Computed values

Calculations on an N dangling bond (backed by three Ga) near the interface of Si₃N₄ on the polar faces of GaN (at a depth of 1.1 Å in GaN, measured from interface 2 between its N face (0001̄) and Si₃N₄) with HISS (remark: one site in one model; the same calculation in HSE06 failed its lab check on Si and SiC) yield an E(0/-1) − EV, with EV of GaN of 1.81 eV.
With DFT-r2SCAN, we obtain for interstitial hydrogen close to the interface between pseudomorphic Al₀.₂₅Ga₀.₇₅N and GaN(0001) (0.1 Å into the Al0.25Ga0.75N from interface 2, the N face, (000-1), of GaN against Al0.25Ga0.75N, bonded to 1 Ga + 1 N at charge +1, bonded to 1 Al + 2 Ga at charge -1) (remark: one site in one model; its depth differs with its charge; the same calculation in HSE06 missed its lab check) an E(+1/-1) − EV, with EV of GaN of 2.16 eV.